First-principles data

- Nb2Cr2CN [P21/m], neutral H interstitial defect (H_i), 24-atom host supercell: r2SCAN+rVV10 electronic density of states near the Fermi level (within about 0.4 eV) 0.403 states/eV per atom
- (0001)-oriented aluminum phosphide surface [R-3m], 19.7 Å thick: PBE surface energy γ 1.44 J/m^2
- (100)-oriented Hf4CN surface [Cmmm], 7.6 Å thick: PBE surface energy γ 2.38 J/m^2
- (11-20)-oriented PbMgSe2 surface [R-3m], 8.1 Å thick: WC (remark: doubtful: it includes the strain energy of another functional's geometry) surface energy γ 0.59 J/m^2
- trichromium silicide [Pm-3n], Ga incorporated on the Si sublattice (Ga_Si), on 1 of 8 sublattice sites: vdW-DF-cx electronic density of states near the Fermi level (within about 0.4 eV) 0.695 states/eV per atom
- ZrCoBi [F-43m], neutral vacant Bi site (Va_Bi), supercell size: 24 atoms, reference: pure elements: AM05 (remark: doubtful: it includes the strain energy of another functional's geometry) defect formation energy 5.16 eV
- (111)-oriented L12 cerium trialuminide surface, 5.0 Å thick: r2SCAN computed band gap Eg 0.00 eV; vs measured: bulk CeAl3 (phase not stated): band gap = 0 eV (a metal, no gap)
- ZrTaC2 [R-3m], (11-20) surface, 9.6 Å film: PBE work function 3.61 eV
- (001)-oriented wolframite-type zinc tungstate surface, 5.0 Å thick: PBEsol VBM depth below vacuum 7.91 eV
- GaAlAsSb [R3m], neutral vacant Al site (Va_Al), +0.8% biaxial strain in the (0001) plane of the ordered structure, 28-atom supercell: PBE (remark: doubtful: the moment doesn't fit the electron count, so bands are partly filled on this k-mesh) computed max. energy gap near EF 0.541 eV, computed HOMO-LUMO energy gap ΔEHL 0.000 eV
- (010)-oriented gallium niobate surface [Cmmm], 13.4 Å thick: RPBE computed Eg^dir 1.861 eV
- TaVO5 [P2/m]: r2SCAN lattice constant a 5.138 Å, lattice constant b 3.416 Å, lattice parameter c 12.16 Å, density 4.856 g/cm³, average nearest-neighbor distance 1.785 Å, β angle of the conventional unit cell 91.66 deg
- (11-20)-oriented ordered In0.5Ga0.5Bi surface [R-3m], 4.3 Å thick: PBE work function 4.28 eV
- Pt4NiPd3Si8 [Pm]: PET-OMat-S (machine-learned potential) bulk modulus 158 GPa
- SnPb3O4 [I4mm], freestanding sheet, 1L: rVV10 cleavage energy Ecl 0.48 J/m^2
- Re2MoO9 [Cmmm], neutral vacant O site (Va_O) (site 3 of 4), supercell size: 24 atoms, reference: pure elements: BLYP (remark: doubtful: it includes the strain energy of another functional's geometry) defect formation energy 3.17 eV